First-principles data

When the reaction O-H* + Mo(MeCp)(CO)2(NO) → O-Mo(CO)2(NO)* + MeCpH (Mo(MeCp)(CO)2(NO) = dicarbonyl(methylcyclopentadienyl)(nitrosyl)molybdenum) on amorphous SiO₂ film surface with an areal OH density of 4.1/nm² (1.45 nm² cell) is calculated with optB88-vdW//r2SCAN+rVV10 (remark: r2SCAN+rVV10 missed its lab check on barriers; one patch of a glass that a learned potential made; the slab has a lower form), the transition-state energy relative to the adsorbed state is 1.83 eV and the E_TS relative to the separated reactants is 0.43 eV.
When a two-atom system of uncharged H and Ar in free space (lowest electronic state found, relative to the separate atoms) is calculated with scalar-relativistic CCSD(T) (remark: not checked against measurements), the E_int at R = 0.25 Å is 313.4 eV, the E_int at R = 0.3 Å is 224.4 eV, the E_int at R = 0.35 Å is 165.0 eV, the E_int at R = 0.4 Å is 122.8 eV, the E_int at R = 0.45 Å is 91.98 eV and the E_int at R = 0.5 Å is 69.21 eV.
When a layer of N(CH₃)₂ adsorbed on the silicon-terminated (021) face of ZrSi₂ (indexed with c < a < b) (0.92 nm² cell) is calculated with rev-vdW-DF2 (remark: not checked against measurements), the average formation energy ΔE_form per adsorbed species at 1.1 adsorbates/nm², with gaseous CH₄, NH₃ and H₂ as references is 0.46 eV, the average formation energy ΔE_form per adsorbed species at 2.2 adsorbates/nm², with gaseous CH₄, NH₃ and H₂ as references is 0.88 eV, the average formation energy ΔE_form per adsorbed species at 3.3 adsorbates/nm², with gaseous CH₄, NH₃ and H₂ as references is 1.02 eV, the average formation energy ΔE_form per adsorbed species at 4.4 adsorbates/nm², with gaseous CH₄, NH₃ and H₂ as references is 1.17 eV and the average formation energy ΔE_form per adsorbed species at 5.5 adsorbates/nm², with gaseous CH₄, NH₃ and H₂ as references is 1.39 eV.
We ran B3LYP-D4/C-PCM on the first transition state in the aqueous cleavage of the Si-H bond of SiH(GeH3)2-H (a cluster model of SiGe) by HF (3 further explicit waters, etchant at 1 mol/L, associative path; at this point: Si-F forms and 2 H transfers) and found that its d(Si–H) for the bond to the leaving group is 1.488 Å, its magnitude of the imaginary wavenumber is 434 cm⁻¹, its length of the forming Si–F bond is 1.919 Å and its ∠(incoming group···central atom–leaving group) is 86 °.